Simulation summary

Crystal  Symmetry  System  Functional  Result
Sn2Al3CoSc3  P-62m, hexagonal  119Sn Mössbauer parameters  r²SCAN  Sn isomer shift relative to CaSnO3 or SnO2 1.73 mm/s; quadrupolar splitting for Sn 0.88 mm/s; V_zz(Sn) -10.6 ×10²¹ V/m²; Sn-site field-gradient asymmetry parameter 0.00
Rb3Sc2TiSe6  C2/m  -  r²SCAN+rVV10  E_f -1.71 eV per atom